Calculations on PdCd3Ca3O8 (space group R-3m) with r2SCAN yield a principal component of the electric field gradient at the calcium site of 2.90 ×10²¹ V/m², an EFG asymmetry parameter η at the Ca site of 0.38, a Ca quadrupolar coupling magnitude of 2.86 MHz, a Ca NQR frequency ν_NQR (highest line) of 0.605 MHz, a principal component of the electric field gradient at the cadmium site of 6.98 ×10²¹ V/m² and an EFG asymmetry parameter η at the Cd site of 0.60. With r2SCAN+rVV10, we obtain for CaAu4Bi4 (space group I4/m) a stiffness matrix element C16 of 8.5 GPa. With r2SCAN, we obtain for GdLaO2Cl2 (space group P4mm) a per-atom electron population of the occupied La(5d) states of 1.2, an occupied La 5d band center relative to the valence band maximum of -2.04 eV, a per-atom electron population of the occupied La(4f) states of 0.2, an occupied La 4f band center relative to the valence band maximum of -1.06 eV, a per-atom electron population of the occupied Gd(5d) states of 1.2 and an occupied Gd 5d band center relative to the valence band maximum of -1.95 eV. Calculations on Nb3SnO6 (space group P63/mcm) with r2SCAN yield an ε1 at 633 nm of 9.2 and an imaginary relative permittivity (2nk) at 633 nm of 2.1. With r2SCAN+U+rVV10, we obtain for NiAgF2 (space group R-3m) an unscreened free-electron (Drude) plasma energy of 4.15 eV, a lowest of the three principal unscreened plasma energies of 0.17 eV, a lowest plasmon energy of 2.68 eV, an onset of interband transitions of 0.54 eV, a width of the transparency window above the plasmon of 0.32 eV and a plasmonic quality factor −ε1/ε2 at 633 nm of 2.9. With r2SCAN+SOC, we obtain for CaThV2O8 (space group I-4m2) a valence-band spin splitting of 0.00 meV and a spin splitting of the conduction band of 0.00 meV. With r2SCAN+rVV10, we obtain for NiP2S6 (space group C2) a modulus of rigidity of 17.5 GPa, an elastic modulus of 44.0 GPa, a Poisson's ratio (μ) of 0.26, a ρ_calc of 2.89 g/cm^3, a bulk modulus of elasticity of 25.0 GPa and a universal anisotropy factor AU of 6.3. With r2SCAN+rVV10, we obtain for K2Na(CO3)(HCO3)·2H2O (space group Pnma) a formation energy from the elements of -1.56 eV per atom. Calculations on Au2Ba6As (space group Pnnm) with r2SCAN yield a mean Ba Bader volume of 47.2 Å3, a mean Au Bader volume of 58.2 Å3 and a mean As Bader volume of 50.0 Å3. With r2SCAN, we obtain for ZnCo5Sc12 (space group Immm) a mean Sc Bader volume of 14.5 Å3, a mean Co Bader volume of 26.7 Å3 and a mean Zn Bader volume of 35.2 Å3. Calculations on FeAsO4 (space group I-4) with HSE06 yield a calculated VBM–CBM gap of 4.50 eV. Calculations on TaYbLi2F8 (space group I-4) with HSE06 yield a calculated VBM–CBM gap of 1.54 eV.